crystal & theory & result \\
\hline
CuGaS₂(101)/Na₂Se(110) junction, fit 2 & r2SCAN+rVV10 & work of separation 0.644 J/m²; shortest distance across 2.40 Å; interface dipole 1.63 eV \\
Im-3m Mo(110) on P21/c Ca3WO6(010) & r2SCAN+rVV10 & shortest distance across 2.12 Å; interface dipole 1.46 eV \\